Calculated properties

We ran PBEsol on ordered GaSb0.5P0.5 (I-42d, no. 122) (remark: without LO-TO splitting) and found that its top optical phonon is 353 cm-1.